Simulation summary

Crystal	Space group	System	Theory	Remark	Result	experiment
Mn₂Sb (dimanganese antimonide)	P4/nmm	under +4.5% shear between [001] and [110]	DFT (PBEsol)	not the ground state	density of states N(E) averaged over approximately EF ± 0.2 eV 0.893 states/eV per atom; maximum site-projected spin moment 2.925 μB; energy relative to the unstrained structure 1.845 meV atom⁻¹; shear stress 0.875 GPa	unstrained Mn2Sb (Cu2Sb type, P4/nmm): ordered moment 3.9 μB (for Mn, Mn2 site, antiparallel to Mn1)
hexagonal close-packed titanium	-	+1% biaxial strain in (0001), no Poisson relaxation	GFN1-xTB (tight binding)	without LO-TO splitting	highest phonon wavenumber at q = 0 (without LO–TO splitting) 297 cm⁻¹	-